When In2Al2PSb3 (space group Pmm2) is calculated with r²SCAN, the reciprocal of the direction-averaged inverse hole effective mass is 0.146 m₀.
We ran PBEsol on Zn2SiO4 (zinc silicate) (space group Cmmm, orthorhombic) (remark: doubtful) and found that its reciprocal of the direction-averaged inverse hole effective mass is 1.676 m₀.
When Cd8 S6 Se1 Te1 (space group Pm, monoclinic) is calculated with r2SCAN+D3(BJ)-ATM, the reciprocal of the direction-averaged inverse hole effective mass is 0.392 m₀.
We ran r²SCAN on Ba1 Na2 S2 Se2 Sn1 (space group C2, monoclinic) and found that its reciprocal of the direction-averaged inverse hole effective mass is 1.167 m₀, its isotropic shear modulus μ (Hill approximation) is 10.67 GPa, its Young's modulus E in the Hill approximation is 28.62 GPa, its Poisson's ratio νH in the Hill approximation is 0.341 and its vL (polycrystal) is 3.401 km/s.
When Cd4 S1 Se1 Te3 Zn1 (space group Cm, monoclinic) is calculated with HSE06 (remark: doubtful), the reciprocal of the direction-averaged inverse hole effective mass is 0.259 m₀.
We ran AK13 on Cs1 O6 Sb1 Te1 (space group P312, trigonal) and found that its reciprocal of the direction-averaged inverse hole effective mass is 3.322 m₀.
We ran r²SCAN on Lu1 Na1 S1 Se1 (space group R-3m, rhombohedral) and found that its reciprocal of the direction-averaged inverse hole effective mass is 1.205 m₀.
When K2 Li2 O4 Pb1 (space group C2/m, monoclinic) is calculated with LDA, the reciprocal of the direction-averaged inverse hole effective mass is 2.825 m₀.
When Cu2 S1 Si1 Te3 Zn1 (space group Cm, monoclinic) is calculated with LAK, the reciprocal of the direction-averaged inverse hole effective mass is 0.322 m₀.
We ran PBEsol on Mg5 O1 Se4 (space group I-4m2, tetragonal) and found that its reciprocal of the direction-averaged inverse hole effective mass is 1.463 m₀, its isotropic shear modulus μ (Hill approximation) is 21.63 GPa, its Young's modulus E in the Hill approximation is 57.54 GPa, its elastic constant C11 is 94.89 GPa and its elastic constant C12 is 44.97 GPa.
We ran r²SCAN on Al1 As5 Ga5 P1 (space group P3m1, trigonal) and found that its reciprocal of the direction-averaged inverse hole effective mass is 0.186 m₀.
When Al1 In4 N4 P1 (space group Imm2, orthorhombic) is calculated with HISS, the reciprocal of the direction-averaged inverse hole effective mass is 0.305 m₀.
We ran mBJ on Hg1 Pb1 Se2 (space group Pmc21, orthorhombic) and found that its reciprocal of the direction-averaged inverse hole effective mass is 0.692 m₀.
We ran AM05 on Au1 Ba1 Na1 Se2 (space group P2/c, monoclinic) and found that its reciprocal of the direction-averaged inverse hole effective mass is 0.700 m₀.
We ran r2SCAN+rVV10 on Al1 Be1 In1 S2 Se2 (space group C2, monoclinic) and found that its reciprocal of the direction-averaged inverse hole effective mass is 0.576 m₀ and its enthalpy of mixing ΔH_mix from the I-4 end members BeInAlSe4 and BeInAlS4 is 4.667 meV atom⁻¹.
We ran r2SCAN+SOC on CsRbCa2Bi2 (space group P4mm) and found that its reciprocal of the direction-averaged inverse hole effective mass is 1.040 m₀.